Computed values

r2SCAN on HSE06 geometries run on alpha-aluminum oxide [R-3c, #167], Mg(Al)-Cu(i) complex, charge +1, spin 1/2, about C1 symmetry, nucleus: Cu with 6 O at 1.94 to 2.09 Å, 1 Mg at 2.20 Å and 1 Al at 2.26 Å, part of the defect and with the most spin (remark: transition-metal guests' couplings missed their lab check; the orbital term is left out, and may be large) finished: axial hyperfine parameter b of copper-63 (A∥ = a_iso + 2b) = -247 MHz